{"formula": "cubic Fe2NiGa", "sg": "#216", "case": "neutral Ga-on-Ni antisite, 32-site supercell, all Δμ = 0 relative to the elemental phases", "xc": "r2SCAN", "remark": "doubtful: it includes the strain energy of another functional's geometry", "defect formation energy [eV]": 1.05}